compound & case & method & remark & result \\
\hline
amorphous Al$_{2}$O$_{3}$ surface with OH at an areal density of 7.2 nm⁻² & F atom (bonded to Ta; one of 4 alike) of intact adsorbed TaF5, at a coverage of 0.90/nm² & r2SCAN ΔSCF on r2SCAN+rVV10 geometries & its lab check passed, but had no case like this; one small patch, and a learned potential made the glass; the surface is metastable, as it has a lower form; a bond of the surface opens & F 1s core-electron binding energy (CEBE) from the adsorbate-free substrate's vacuum level on a scale anchored to one measured line 689.54 eV \\
fluorinated monoclinic HfO2(-111), with 18.3 F per nm² & surface F atom (bonded to Hf, and to Hf of the adsorbate; 0.3 Å below the adsorbate-free surface's top heavy atom) beside intact adsorbed Hf(NMe2)4, coverage 0.76 per nm² & HSE06 ΔSCF on r2SCAN+rVV10 geometries & its lab check passed, but had no case like this; the surface is metastable, as it has a lower form; a bond of the surface opens & F 1s core-electron binding energy (CEBE) from the adsorbate-free substrate's vacuum level on a scale anchored to one measured line 692.43 eV \\
clean Ru(0001) surface & F atom (bonded to N; one of 3 alike) of intact adsorbed NF3, at a coverage of 0.99/nm² & PBEsol ΔSCF on r2SCAN+rVV10 geometries & its lab check passed, but had no case like this; at best metastable, as a reacted form is lower & Fermi-referenced F 1s XPS binding energy calibrated to a single measured peak 685.46 eV \\
trimethylsilylated α-cristobalite SiO$_{2}$(101) (2.4 OSiMe3/nm², 2.4 OH/nm²) & F atom (bonded to C of the surface; accepting an H bond from O) of reacted F2 (split into F (on Si) and CH3F (with CH3 from the slab, with no bond to the surface)), at a coverage of 0.61/nm² & PBEsol ΔSCF on r2SCAN+rVV10 geometries & its lab check passed, but had no case like this; one of several forms of this termination; other products may be lower & F 1s core-electron binding energy (CEBE) from the adsorbate-free substrate's vacuum level on a scale anchored to one measured line 691.72 eV \\
Si(100)-(2×1), with one Cl on each dimer atom & F atom (bonded to Hf; F-Hf 1.88 Å; one of 3 alike) of intact adsorbed HfF4, coverage 0.85 per nm² & PBEsol ΔSCF on r2SCAN+rVV10 geometries & its lab check passed, but had no case like this; at best metastable, as a reacted form is lower & F 1s core-electron binding energy (CEBE) from the adsorbate-free substrate's vacuum level on a scale anchored to one measured line 690.42 eV \\
clean Ir(111) surface & F atom (bonded to C; one of 3 alike) of intact adsorbed CF3COOH, at a coverage of 0.98/nm² & RPBE ΔSCF on r2SCAN+rVV10 geometries & its lab check passed, but had no case like this & Fermi-referenced F 1s XPS binding energy calibrated to a single measured peak 686.88 eV \\
clean Mo(110) surface & F atom (in F3W; bonded to W) of the adsorbed product of the step WF4* → WF3* + F* (earlier: WF6 dissociates at its bond to F, then the fragment gives F to the face), at a coverage of 0.89/nm² & PBEsol ΔSCF on r2SCAN+rVV10 geometries & its lab check passed, but had no case like this; the product may have lower forms & Fermi-referenced F 1s XPS binding energy calibrated to a single measured peak 683.52 eV \\
β-Si3N4(0001) with 6.0 F and 6.0 NH per nm² & F atom (bonded to N of the surface) of reacted F2 (split into F (on N) and F (on Si)), at a coverage of 0.67/nm² & r2SCAN ΔSCF on r2SCAN+rVV10 geometries & its lab check passed, but had no case like this; other products may be lower; less sure, as electrons probably drifted into a level that the hole pulls down & F 1s core-electron binding energy (CEBE) from the adsorbate-free substrate's vacuum level on a scale anchored to one measured line 690.77 eV \\
TiSi$_{2}$(001) (Strukturbericht C54, clean surface) & F atom (bonded to Ti of the surface; one of 3 alike) of reacted hexafluorobutadiene (split into C4F3 (on Si and Ti) and 3 × F (on Ti)), at a coverage of 0.64/nm² & RPBE ΔSCF on r2SCAN+rVV10 geometries & its lab check passed, but had no case like this; the thin slab distorts; the surface is metastable, as it has a lower form; other products may be lower & Fermi-referenced F 1s XPS binding energy calibrated to a single measured peak 683.50 eV \\